Computed values

At the DFT (PBEsol) level, CsLaSTe [R3m] shows a static dielectric constant of 13.3. At the r2SCAN meta-GGA level, Be$_{2}$C$_{3}$ [Pnnm] (+1.2% [010] uniaxial strain) shows a static dielectric constant of 13.3. At the DFT (PBEsol) level, CaAlSiO4F [C2/c] shows a static dielectric constant of 9.9. At the DFT (PBEsol) level, H$_{6}$LiNa$_{3}$Rb$_{2}$ [C2] shows a static dielectric constant of 11.0.